a-HfO₂ slab with 6.7 surface OH per nm², reaction O-[C3H9Si]* + ZnEt2 → O-ZnEt* + [C3H9Si]Et (ZnEt2 = diethylzinc) at a full inhibitor layer of (dimethylamino)trimethylsilane (bound by SiMe3(NMe2) + H* → SiC3H9* + C2H7N; 2.5 per nm²), less one molecule per cell,, 1.19 nm² supercell / HSE06-D3(BJ)//r2SCAN+rVV10 (remark: not checked against measurements; one patch of a glass that a learned potential made) / apparent activation energy relative to the separated reactants: 1.06 eV / surface reaction barrier starting from the adsorbed state: 2.18 eV / ΔE, separated reactants → adsorbed products: -0.41 eV / net reaction energy with reactants and products at infinite separation: 0.11 eV
a-SiO₂ slab with 4.1 surface OH per nm², reaction O-[C5H10F3Si]* + MoCl5 → O-MoCl4* + [C5H10F3Si]Cl at a full inhibitor layer of (dimethylamino)dimethyl(3,3,3-trifluoropropyl)silane (bound by SiMe2(C2H4CF3)(NMe2) + H* → SiC5H10F3* + C2H7N; 2.1 per nm²), 1.45 nm² supercell / HSE06-D3(BJ)//r2SCAN+rVV10 (remark: not checked against measurements; one patch of a glass that a learned potential made; the slab has a lower form) / apparent activation energy relative to the separated reactants: 1.62 eV / surface reaction barrier starting from the adsorbed state: 2.31 eV / ΔE, separated reactants → adsorbed products: 0.11 eV / net reaction energy with reactants and products at infinite separation: 0.15 eV
clean Co(0001), reaction Ru(acac)2(CO)2 → Ru(acac)2(CO)* + CO* (Ru(acac)2(CO)2 = bis(acetylacetonato)dicarbonylruthenium), 1.47 nm² supercell / r2SCAN+rVV10 (remark: this method missed its lab check on barriers) / apparent activation energy relative to the separated reactants: -1.21 eV
clean Ru(0001), reaction Hf(NMe2)4 → Hf(NMe2)3* + NMe2* (Hf(NMe2)4 = tetrakis(dimethylamido)hafnium) at a full inhibitor layer of 1,2-ethanedithiol (bound by ethanedithiol → C2H5S2* + ½ H2; 3.2 per nm²), less one molecule per cell,, 1.57 nm² supercell / optB88-vdW//r2SCAN+rVV10 (remark: not checked against measurements; an unconfirmed saddle; the inhibitors move aside, over an unknown barrier) / apparent activation energy relative to the separated reactants: -0.06 eV / surface reaction barrier starting from the adsorbed state: 1.22 eV / transition-state destabilization by the inhibitor (positive if raised), inhibited minus uninhibited surface at their respective best sites: 2.50 eV
clean Cu(111), reaction Ru(acac)3 → Ru(acac)2* + acac* (Ru(acac)3 = tris(acetylacetonato)ruthenium), 1.48 nm² supercell / optB88-vdW//r2SCAN+rVV10 (remark: r2SCAN+rVV10 missed its lab check on barriers; the saddle may be that of another motion) / apparent activation energy relative to the separated reactants: -0.36 eV
clean Mo(110), reaction Ru(cymene)(chd) → Ru(cymene)* + chd* (Ru(cymene)(chd) = (1,3-cyclohexadiene)(p-cymene)ruthenium), 1.12 nm² supercell / optB88-vdW//r2SCAN+rVV10 (remark: r2SCAN+rVV10 missed its lab check on barriers; a higher saddle may lie on the way; crowded by its periodic images) / apparent activation energy relative to the separated reactants: -2.62 eV
hydroxylated wurtzite ZnO(0001), with 5.6 bridging OH per nm², reaction O-[C3H9Si]* + Ru(EtCp)2 → O-Ru(EtCp)* + [C3H9Si]EtCp (Ru(EtCp)2 = bis(ethylcyclopentadienyl)ruthenium) at a full inhibitor layer of (dimethylamino)trimethylsilane (bound by SiMe3(NMe2) + H* → SiC3H9* + C2H7N; 2.8 per nm²), less one molecule per cell,, 1.44 nm² cell / r2SCAN+rVV10 (remark: not checked against measurements; from a constrained structure, not a true saddle; the polar slab has an unscreened field) / apparent activation energy relative to the separated reactants: 4.03 eV / surface reaction barrier starting from the adsorbed state: 5.07 eV
bare W(110), reaction [C5H8N]* + Hf(NMe2)4 → NMe2* + [C5H8N]Hf(NMe2)3* (Hf(NMe2)4 = tetrakis(dimethylamido)hafnium) at a full inhibitor layer of pentanenitrile (bound by BuCN → C5H8N* + ½ H2; 2.7 per nm²), 1.48 nm² cell / rev-vdW-DF2//r2SCAN+rVV10 (remark: not checked against measurements; the top may be a constrained point on the way into the layer) / apparent activation energy relative to the separated reactants: 0.87 eV / surface reaction barrier starting from the adsorbed state: 1.64 eV
amorphous Si₃N₄, surface groups: 4.3 NH₂/nm² + 4.3 NH/nm², reaction [C7H5O2]* + Hf(NMe2)4 → NMe2* + [C7H5O2]Hf(NMe2)3 (Hf(NMe2)4 = tetrakis(dimethylamido)hafnium) at a full inhibitor layer of benzoic acid (bound by PhCOOH + NH2* → C7H5O2* + NH3; 4.3 per nm²), less one molecule per cell,, 1.16 nm² supercell / HSE06-D3(BJ)//r2SCAN+rVV10 (remark: not checked against measurements; from a constrained structure, not a true saddle; its edge-sharing tetrahedra may be unusually reactive; one patch of a glass that a learned potential made; the slab has a lower form) / apparent activation energy relative to the separated reactants: 3.90 eV / surface reaction barrier starting from the adsorbed state: 4.73 eV
amorphous WO₃ with 4.1 OH/nm² (model of the native oxide on W), reaction O-H* + Ru(tmm)(CO)3 → O-Ru(CO)3(tmm·H)* (Ru(tmm)(CO)3 = tricarbonyl(trimethylenemethane)ruthenium) at a full inhibitor layer of 3-hexyne (bound by hexyne + H* → C6H11*; 2.7 per nm²), less one molecule per cell,, 1.46 nm² supercell / rev-vdW-DF2//r2SCAN+rVV10 (remark: not checked against measurements; one patch of a glass that a learned potential made) / apparent activation energy relative to the separated reactants: 0.77 eV / surface reaction barrier starting from the adsorbed state: 1.36 eV / transition-state destabilization by the inhibitor (positive if raised), inhibited minus uninhibited surface at their respective best sites: 0.42 eV / ΔE, separated reactants → adsorbed products: 0.09 eV
Si₀.₅Ge₀.₅(100) carrying OH on the Si and H on the Ge of each dimer, alternately on either side of the row, reaction O-[C3H9Si]* + Ru(EtCp)2 → O-Ru(EtCp)* + [C3H9Si]EtCp (Ru(EtCp)2 = bis(ethylcyclopentadienyl)ruthenium) at a full inhibitor layer of (dimethylamino)trimethylsilane (bound by SiMe3(NMe2) + H* → SiC3H9* + C2H7N; 3.3 per nm²), 1.22 nm² supercell / r2SCAN+rVV10 (remark: not checked against measurements; from a constrained structure, not a true saddle; one random arrangement of the alloy) / apparent activation energy relative to the separated reactants: 6.13 eV / surface reaction barrier starting from the adsorbed state: 6.70 eV
amorphous MoO₃ with an OH density of 4.1 nm⁻², as a model of native Mo oxide, reaction Ru(tmm)(CO)3 → Ru(tmm)(CO)2* + CO (Ru(tmm)(CO)3 = tricarbonyl(trimethylenemethane)ruthenium) at a full inhibitor layer of aniline (bound by aniline + OH* → C6H6N* + H2O; 2.7 per nm²), 1.46 nm² supercell / HSE06-D3(BJ)//r2SCAN+rVV10 (remark: not checked against measurements; from a constrained structure, not a true saddle; one patch of a glass that a learned potential made) / apparent activation energy relative to the separated reactants: 0.99 eV / surface reaction barrier starting from the adsorbed state: 1.86 eV / transition-state destabilization by the inhibitor (positive if raised), inhibited minus uninhibited surface at their respective best sites: -0.04 eV